Calculated properties

| formula | case | functional | remark | oxygen-17 quadrupolar coupling C_Q [MHz] | asymmetry ηQ of the quadrupole coupling tensor |
|---|---|---|---|---|---|
| a-InGaZnO4 obtained at a quenching rate of 270 K ps⁻¹ | O atom (bonded to 3 Ga; 2.85 Å from the defect) at an O vacancy (charge 0; the missing O was bonded to 1 In, 1 Ga and 2 Zn; nearest metals Ga at 1.7 Å, In at 1.8 Å, Zn at 2.5 Å, Zn at 2.6 Å and Ga at 3.4 Å) | r²SCAN | such values missed their lab check; a learned potential made the glass | 4.78 | 0.52 |